Computed values

reaction NiCl2* + Si* -> NiCl* + SiCl* on silicon-terminated NiSi2(111) precovered with 15.6 Si/nm², slab area 1.15 × 10⁻¹⁴ cm² per cell / harmonic transition-state theory on rev-vdW-DF2 (remark: this method missed its lab check on clean surfaces' barriers; an adsorbed state may be short-lived; the surface itself rearranges; a lower path, on which other bonds change too, may exist; the path may rise further; only an estimate, as no saddle converged) / base-10 logarithm of the per-site reverse rate constant in s⁻¹ at 300 °C and unit coverages 4.4